ZrO$_2$, tetragonal, S.G. P42/nmc, cation sites 12.5% Ga and 12.5% Ta, stress-free, one quasi-random Zr24Ga4Ta4O64 cell
functional: DFT (PBEsol)
remark: the same calculation in r2SCAN+rVV10 missed its lab check; the tetragonal cell is distorted, and is tetragonal only on average
average low-frequency dielectric constant at constant strain: 40.3
lowest principal static dielectric constant at constant strain: 19.4
intermediate principal static κ at fixed strain: 44.9
highest principal static relative permittivity at constant strain: 56.7

Sn-doped t-HfO$_2$ (P42/nmc, 18.8% Sn on cation sites), stress-free, one quasi-random Hf26Sn6O64 cell
functional: DFT (LDA)
remark: the same calculation in r2SCAN+rVV10 missed its lab check; the tetragonal cell is distorted, and is tetragonal only on average
average low-frequency dielectric constant at constant strain: 48.5
lowest principal static dielectric constant at constant strain: 17.4
intermediate principal static κ at fixed strain: 60.0
highest principal static relative permittivity at constant strain: 68.3

polar orthorhombic (Pca21) HfO2 with Dy on 18.8% of the cation sites and compensating vacancies on 4.69% of the O sites, stress-free, one quasi-random Hf26Dy6O61 cell
functional: hybrid DFT (HSE06)
remark: the polar phase is strongly distorted
average low-frequency dielectric constant at constant strain: 24.1
static dielectric tensor component ε$_{11}$ at fixed strain, with 1 along the long axis a: 20.4
static relative permittivity ε$_r$ along the b axis at constant strain: 23.4
κ along the polar axis c (static, fixed strain): 28.5

Lu-doped rutile TiO$_2$ with 2 Lu replacing Ti and 1 O vacancy per 8 formula units, lowest arrangement found, stress-free, space group Imm2, the ideal rutile cell's axes a ≤ b, single domain at 0 K and fixed strain
functional: r2SCAN+rVV10 with PBEsol's Born charges and ε∞
remark: this method missed its lab check; undoped rutile TiO2 comes out much too soft
average static dielectric constant: 33.5
static relative permittivity along the a axis: 31.0
zero-frequency dielectric constant for E ∥ b: 31.0
static k value in the c direction: 38.4

monoclinic (P21/c) ZrO2 with Se on 1.56% of the anion sites, stress-free, Zr32O63Se cell
functional: DFT (PBEsol)
average low-frequency dielectric constant at constant strain: 21.8
lowest principal static dielectric constant at constant strain: 17.6
intermediate principal static κ at fixed strain: 22.6
highest principal static relative permittivity at constant strain: 25.1

monoclinic P21/c ZrO$_2$ doped with 25% Sn on the cation sites, stress-free, one quasi-random Zr24Sn8O64 cell
functional: hybrid DFT (HSE06)
average low-frequency dielectric constant at constant strain: 19.7
lowest principal static dielectric constant at constant strain: 15.4
intermediate principal static κ at fixed strain: 19.8
highest principal static relative permittivity at constant strain: 23.7

polar orthorhombic (Pca21) Hf$_{0.5}$Zr$_{0.5}$O$_2$ with Y on 12.5% of the cation sites and compensating vacancies on 3.12% of the O sites, stress-free, one quasi-random Hf14Zr14Y4O62 cell
functional: hybrid DFT (HSE06)
average low-frequency dielectric constant at constant strain: 24.2
static dielectric tensor component ε$_{11}$ at fixed strain, with 1 along the long axis a: 20.1
static relative permittivity ε$_r$ along the b axis at constant strain: 23.9
κ along the polar axis c (static, fixed strain): 28.4

periodic (001) heterostructure of rutile-structured TiO$_2$ and HfO$_2$, 1 and 1 cation planes in turn, stress-free, space group Cmm2, the ideal rutile cell's axes a ≤ b, single domain at 0 K and fixed strain
functional: r2SCAN+rVV10 with PBEsol's Born charges and ε∞
remark: this method missed its lab check; the cell is polar, so this may be a frozen ferroelectric's response; undoped rutile TiO2 comes out much too soft
average static dielectric constant: 34.2
static k value (out of plane): 30.3
static relative permittivity along the a axis: 36.2
zero-frequency dielectric constant for E ∥ b: 36.2
static k value in the c direction: 30.3

ZrO$_2$, tetragonal, S.G. P42/nmc, clamped to the polar phase's (111) plane at -3% biaxial strain, in its own lowest orientation
functional: DFT (LDA)
remark: the same calculation in r2SCAN+rVV10 missed its lab check
average low-frequency dielectric constant at constant strain: 29.7
static ε^S$_{33}$ in the film frame, fourfold axis at ~55° to the film normal: 32.6
lowest principal static dielectric constant at constant strain: 18.7
intermediate principal static κ at fixed strain: 33.4
highest principal static relative permittivity at constant strain: 37.1

perovskite SrTiO3 with 4 Ba for Sr in 8 formula units, one quasi-random cell, (110) film at +2% biaxial strain, space group Cc, pseudocubic axes a ≤ b, single domain at 0 K and fixed strain
functional: DFT (PBEsol)
remark: the same calculation in r2SCAN+rVV10 missed its lab check; for one orientation of the dopants; the cell is polar, so this may be a frozen ferroelectric's response; omits the quantum motion that keeps real SrTiO3 non-polar
average static dielectric constant: 66.8
zero-frequency dielectric constant for E ⊥ film plane: 76.2
static relative permittivity along the a axis: 75.8
zero-frequency dielectric constant for E ∥ b: 75.8
static k value in the c direction: 48.9

t-phase Hf$_{0.5}$Zr$_{0.5}$O$_2$ (P42/nmc) with 6.25% Y (cation-site basis) and 1.56% compensating O vacancies (O-site basis), clamped to the polar phase's (111) plane at -2% biaxial strain, in its own lowest orientation, one quasi-random Hf15Zr15Y2O63 cell
functional: DFT (PBEsol)
remark: the same calculation in r2SCAN+rVV10 missed its lab check; the tetragonal cell is distorted, and is tetragonal only on average
average low-frequency dielectric constant at constant strain: 35.5
static ε^S$_{33}$ in the film frame, fourfold axis at ~55° to the film normal: 39.5
lowest principal static dielectric constant at constant strain: 21.1
intermediate principal static κ at fixed strain: 38.1
highest principal static relative permittivity at constant strain: 47.3

tetragonal (P42/nmc) HfO2 with Al on 6.25% of the cation sites, Ti on 3.12% of the cation sites and compensating vacancies on 1.56% of the O sites, stress-free, one quasi-random Hf29Al2TiO63 cell
functional: DFT (PBEsol)
remark: the same calculation in r2SCAN+rVV10 missed its lab check; the tetragonal cell is distorted, and is tetragonal only on average
average low-frequency dielectric constant at constant strain: 28.4
lowest principal static dielectric constant at constant strain: 20.6
intermediate principal static κ at fixed strain: 31.4
highest principal static relative permittivity at constant strain: 33.2

polar orthorhombic (Pca21) Hf$_{0.5}$Zr$_{0.5}$O$_2$ with Y on 12.5% of the cation sites and compensating vacancies on 3.12% of the O sites, (001) film at 0% biaxial strain, one quasi-random Hf14Zr14Y4O62 cell
functional: r2SCAN+rVV10
remark: not checked against measurements
average low-frequency dielectric constant at constant strain: 24.0
static dielectric constant normal to the film at fixed strain: 27.7
⟨ε$_∞$⟩: 4.72
static dielectric tensor component ε$_{11}$ at fixed strain, with 1 along the long axis a: 20.3
static relative permittivity ε$_r$ along the b axis at constant strain: 23.9
κ along the polar axis c (static, fixed strain): 27.7

monoclinic (P21/c) HfO2 with N on 3.12% of the anion sites and F on 3.12% of the anion sites, stress-free, Hf32O60N2F2 cell
functional: r2SCAN+rVV10
average low-frequency dielectric constant at constant strain: 17.1
lowest principal static dielectric constant at constant strain: 14.4
intermediate principal static κ at fixed strain: 18.0
highest principal static relative permittivity at constant strain: 18.9

polar orthorhombic (Pca21) ZrO$_2$ with Ba on 3.12% of the cation sites and compensating vacancies on 1.56% of the O sites, (111) film at +2% biaxial strain, one quasi-random Zr31BaO63 cell
functional: r2SCAN+rVV10
remark: not checked against measurements
average low-frequency dielectric constant at constant strain: 27.9
static dielectric constant normal to the film at fixed strain: 26.5
⟨ε$_∞$⟩: 5.01
static dielectric tensor component ε$_{11}$ at fixed strain, with 1 along the long axis a: 23.1
static relative permittivity ε$_r$ along the b axis at constant strain: 29.3
κ along the polar axis c (static, fixed strain): 31.3

P21/c HfO$_2$ with 3.12% of the cations replaced by Sr, charge-balanced by O vacancies at 1.56% site concentration, clamped to the polar phase's (001) plane at 0% biaxial strain, in its own lowest orientation, one quasi-random Hf31SrO63 cell
functional: DFT (r2SCAN)
remark: not checked against measurements
average low-frequency dielectric constant at constant strain: 17.9
zero-frequency out-of-plane permittivity, strain-clamped, with the long axis along the film normal and an in-plane twofold axis: 15.3
⟨ε$_∞$⟩: 4.52
lowest principal static dielectric constant at constant strain: 14.9
intermediate principal static κ at fixed strain: 19.2
highest principal static relative permittivity at constant strain: 19.5

undoped tetragonal ZrO$_2$ (P42/nmc) with charge-uncompensated vacancies on 4.69% of O sites, stress-free, Zr32O61 cell
functional: r2SCAN+rVV10
remark: this method missed its lab check
average low-frequency dielectric constant at constant strain: 46.3
lowest principal static dielectric constant at constant strain: 18.9
intermediate principal static κ at fixed strain: 57.7
highest principal static relative permittivity at constant strain: 62.3

lanthanum-doped TiO$_2$ anatase (2 La in place of titanium and 1 vacant oxygen site in 24 formula units), lowest arrangement found, stress-free, space group Pmm2, the ideal anatase cell's axes a ≤ b, single domain at 0 K and fixed strain
functional: r2SCAN+rVV10 with PBEsol's Born charges and ε∞
remark: this method missed its lab check; the anatase cell is partly reconstructed; the cell is polar, so this may be a frozen ferroelectric's response; its symmetry isn't settled
average static dielectric constant: 48.7
static relative permittivity along the a axis: 63.1
zero-frequency dielectric constant for E ∥ b: 56.5
static k value in the c direction: 26.3

monoclinic (P21/c) ZrO2 with N on 3.12% of the anion sites and H on 3.12% of the anion sites, stress-free, Zr32O60N2H2 cell
functional: r2SCAN+rVV10
average low-frequency dielectric constant at constant strain: 19.5
lowest principal static dielectric constant at constant strain: 16.4
intermediate principal static κ at fixed strain: 20.6
highest principal static relative permittivity at constant strain: 21.4

perovskite LaScO3, (001) film at -2% biaxial strain, space group P21/m, pseudocubic axes a ≤ b, single domain at 0 K and fixed strain
functional: r2SCAN+rVV10 with PBEsol's Born charges and ε∞
remark: not checked against measurements
average static dielectric constant: 27.8
zero-frequency dielectric constant for E ⊥ film plane: 32.1
static relative permittivity along the a axis: 25.0
zero-frequency dielectric constant for E ∥ b: 26.4
static k value in the c direction: 32.0

polar orthorhombic (Pca21) HfO$_2$ with Ca on 3.12% of the cation sites and compensating vacancies on 1.56% of the O sites, (111) film at 0% biaxial strain, one quasi-random Hf31CaO63 cell
functional: DFT (r2SCAN)
remark: not checked against measurements
average low-frequency dielectric constant at constant strain: 21.6
static dielectric constant normal to the film at fixed strain: 21.9
⟨ε$_∞$⟩: 4.65
static dielectric tensor component ε$_{11}$ at fixed strain, with 1 along the long axis a: 19.2
static relative permittivity ε$_r$ along the b axis at constant strain: 23.0
κ along the polar axis c (static, fixed strain): 22.5

P21/c ZrO$_2$ with 3.12% of the cations replaced by Mg, charge-balanced by O vacancies at 1.56% site concentration, clamped to the polar phase's (001) plane at +1% biaxial strain, in its own lowest orientation, one quasi-random Zr31MgO63 cell
functional: r2SCAN+rVV10
remark: not checked against measurements
average low-frequency dielectric constant at constant strain: 20.0
zero-frequency out-of-plane permittivity, strain-clamped, with the long axis along the film normal and an in-plane twofold axis: 16.6
⟨ε$_∞$⟩: 4.83
lowest principal static dielectric constant at constant strain: 16.4
intermediate principal static κ at fixed strain: 21.6
highest principal static relative permittivity at constant strain: 22.0

HfO$_2$:Ce (Pca2₁, Ce on 12.5% of cation sites), (111) film at -2% biaxial strain, one quasi-random Hf28Ce4O64 cell
functional: DFT (LDA)
remark: not checked against measurements
average low-frequency dielectric constant at constant strain: 23.2
static dielectric constant normal to the film at fixed strain: 24.3
⟨ε$_∞$⟩: 5.53
static dielectric tensor component ε$_{11}$ at fixed strain, with 1 along the long axis a: 20.3
static relative permittivity ε$_r$ along the b axis at constant strain: 24.5
κ along the polar axis c (static, fixed strain): 24.9

Zr-doped rutile TiO$_2$ (1 Zr replacing Ti in 8 formula units), (110) film clamped to the lattice of SnO2, space group Cm, the ideal rutile cell's axes a ≤ b, single domain at 0 K and fixed strain
functional: r2SCAN+rVV10 with PBEsol's Born charges and ε∞
remark: this method missed its lab check; functionals give different space groups; for one orientation of the dopants; the cell is polar, so this may be a frozen ferroelectric's response; undoped rutile TiO2 comes out much too soft
average static dielectric constant: 106
zero-frequency dielectric constant for E ⊥ film plane: 107
static relative permittivity along the a axis: 82.3
zero-frequency dielectric constant for E ∥ b: 82.3
static k value in the c direction: 154

Hf$_{0.5}$Zr$_{0.5}$O$_2$, polar orthorhombic Pca21 structure, O sublattice 1.56% vacant with no charge compensation, (001) film at -2% biaxial strain, one quasi-random Hf16Zr16O63 cell
functional: DFT (PBEsol)
remark: not checked against measurements
average low-frequency dielectric constant at constant strain: 22.7
static dielectric constant normal to the film at fixed strain: 23.8
⟨ε$_∞$⟩: 5.56
static dielectric tensor component ε$_{11}$ at fixed strain, with 1 along the long axis a: 20.0
static relative permittivity ε$_r$ along the b axis at constant strain: 24.2
κ along the polar axis c (static, fixed strain): 23.8

monoclinic (P21/c) ZrO$_2$ with Al on 3.12% and Ga on 3.12% of cation sites and compensating vacancies on 1.56% of O sites, stress-free, one quasi-random Zr30AlGaO63 cell
functional: hybrid DFT (HSE06)
average low-frequency dielectric constant at constant strain: 18.8
lowest principal static dielectric constant at constant strain: 16.2
intermediate principal static κ at fixed strain: 19.3
highest principal static relative permittivity at constant strain: 21.0

rutile TiO2 with 1 Ga for Ti and 1 interstitial H in 8 formula units, lowest arrangement found, stress-free, space group P1, the ideal rutile cell's axes a ≤ b, single domain at 0 K and fixed strain
functional: DFT (PBEsol)
remark: the same calculation in r2SCAN+rVV10 missed its lab check; a very soft mode makes the permittivity uncertain along one axis; the cell is polar, so this may be a frozen ferroelectric's response; undoped rutile TiO2 comes out much too soft
average static dielectric constant: 283
static relative permittivity along the a axis: 306
zero-frequency dielectric constant for E ∥ b: 328
static k value in the c direction: 214

monoclinic P21/c Hf$_{0.5}$Zr$_{0.5}$O$_2$ doped with 6.25% Ti on the cation sites, clamped to the polar phase's (111) plane at +1% biaxial strain, in its own lowest orientation, one quasi-random Hf15Zr15Ti2O64 cell
functional: DFT (r2SCAN)
remark: not checked against measurements
average low-frequency dielectric constant at constant strain: 21.6
static κ normal to the film at fixed strain, with the long axis about 55° and the 2-fold axis about 55° off the film normal and the normal in the obtuse angle: 23.2
⟨ε$_∞$⟩: 5.00
lowest principal static dielectric constant at constant strain: 17.7
intermediate principal static κ at fixed strain: 23.1
highest principal static relative permittivity at constant strain: 24.0

polar orthorhombic (Pca21) HfO$_2$ with Mg on 3.12% of the cation sites and compensating vacancies on 1.56% of the O sites, (111) film at -3% biaxial strain, one quasi-random Hf31MgO63 cell
functional: r2SCAN+rVV10
remark: not checked against measurements
average low-frequency dielectric constant at constant strain: 19.8
static dielectric constant normal to the film at fixed strain: 21.8
⟨ε$_∞$⟩: 4.68
static dielectric tensor component ε$_{11}$ at fixed strain, with 1 along the long axis a: 17.3
static relative permittivity ε$_r$ along the b axis at constant strain: 20.4
κ along the polar axis c (static, fixed strain): 21.7

Zr-doped SrTiO$_3$ perovskite (6 Zr replacing Ti per 8 f.u.), one quasi-random cell, stress-free, space group P21, pseudocubic axes a ≤ b ≤ c, single domain at 0 K and fixed strain
functional: DFT (PBEsol)
remark: the same calculation in r2SCAN+rVV10 missed its lab check; the cell is polar, so this may be a frozen ferroelectric's response; omits the quantum motion that keeps real SrTiO3 non-polar
average static dielectric constant: 51.5
static relative permittivity along the a axis: 62.1
zero-frequency dielectric constant for E ∥ b: 54.0
static k value in the c direction: 38.4

monoclinic (P21/c) ZrO2 with Ba on 6.25% of the cation sites and compensating vacancies on 3.12% of the O sites, clamped to the polar phase's (111) plane at -2% biaxial strain, in its own lowest orientation, one quasi-random Zr30Ba2O62 cell
functional: DFT (r2SCAN)
remark: not checked against measurements
average low-frequency dielectric constant at constant strain: 21.8
clamped static ε$_⊥$, with the long axis at approx. 55° and the twofold axis at approx. 55° to the film normal and the normal within its acute angle: 21.8
⟨ε$_∞$⟩: 4.80
lowest principal static dielectric constant at constant strain: 17.2
intermediate principal static κ at fixed strain: 22.4
highest principal static relative permittivity at constant strain: 25.7

HfO$_2$ (polar orthorhombic, Pca2_1) co-doped with Al on 12.5% and Ce on 6.25% of cation sites, with charge-compensating vacancies on 3.12% of the O sublattice, stress-free, one quasi-random Hf26Al4Ce2O62 cell
functional: hybrid DFT (HSE06)
remark: the polar phase is strongly distorted
average low-frequency dielectric constant at constant strain: 25.8
static dielectric tensor component ε$_{11}$ at fixed strain, with 1 along the long axis a: 20.6
static relative permittivity ε$_r$ along the b axis at constant strain: 25.3
κ along the polar axis c (static, fixed strain): 31.7